{"formula": "rhodium metal", "sg": "Fm-3m, no. 225", "case": "under a constant hydrostatic pressure of 8 GPa, in tension along [111], other stresses relaxed, stress and strain counted from the hydrostatic state", "xc": "r2SCAN", "remark": "run without spin, though a magnetic state lies lower at the highest stress; past the first instability in r2SCAN", "shortest Rh-Rh distance (among the unstrained crystal's neighbours, at the highest stress) [Å]": 2.58, "longest Rh-Rh distance (among the unstrained crystal's neighbours, at the highest stress) [Å]": 3.05}